| formula | method | main component V$_{zz}$ of the EFG tensor at Sr [×10²¹ V/m²] | asymmetry parameter of the electric field gradient at Sr | magnitude of e²qQ/h at the Sr site [MHz] | highest nuclear quadrupole resonance frequency of strontium [MHz] | main component V$_{zz}$ of the EFG tensor at Co [×10²¹ V/m²] | asymmetry parameter of the electric field gradient at Co |
|---|---|---|---|---|---|---|---|
| α-CrPO4-type SrCo$_{2}$FeP$_{3}$O$_{12}$ | r2SCAN+U | 5.51 | 0.79 | 40.7 | 6.42 | -9.31 | 0.83 |